| Compound | Space group | Method | Average volume per atom [A^3/atom] |
|---|---|---|---|
| AgGa2PTe2 | I-4m2 | DFT (PBEsol) | 26 |